Formula	Case	Theory	Remark	Result
freestanding Hf0.5Zr0.5O2 membrane with (111) faces and 6 cation layers, derived from the monoclinic P21/c polymorph	Hf and Zr in alternate planes, bare, doped with 1 La for Hf and 1 interstitial H per 49 Å² cell, dopants in the outermost cation layer	r²SCAN on r²SCAN+rVV10 geometries	not checked against measurements	solution energy E_sol referenced to h-La2O3, H2O and m-HfO2 -1.883 eV per La; Δ(E_vac,near − E_vac,far) on doping (faces near to and far from the dopants) -0.98 eV
a free-standing (111) film of 6 cation layers cut from polar orthorhombic (Pca21) HfO2	polar axis c, with 1 × (OH⁻ added on the positive face and H⁺ added on the negative face), doped with 1 La for Hf and 1 interstitial H per 45 Å² cell, dopants in the outermost cation layer at the polarization's positive face	r²SCAN+rVV10	not checked against measurements; includes a lasting rearrangement of the host	solution energy E_sol referenced to h-La2O3, H2O and m-HfO2 -2.284 eV per La
freestanding ZrO2 membrane with (111) faces and 6 cation layers, derived from the monoclinic P21/c polymorph	bare, doped with 1 La for Zr and 1 interstitial H per 49 Å² cell, dopants in the middle layers	LDA on r²SCAN+rVV10 geometries	not checked against measurements	solution energy E_sol referenced to h-La2O3, H2O and m-ZrO2 0.409 eV per La; absolute difference in vacuum-level step between the doped and undoped films 0.03 eV
unsupported 6-cation-layer slab model of the rutile (P42/mnm) TiO2 (110) surface	2×1 cell, bare, doped with 1 La for Ti and 1 interstitial H per 38 Å² cell, dopants in the second cation layer	PBEsol on r²SCAN+rVV10 geometries	not checked against measurements	solution energy (taking up hexagonal La2O3 and H2O and giving off rutile TiO2) 0.730 eV per La; Δ(E_vac,near − E_vac,far) on doping (faces near to and far from the dopants) 0.51 eV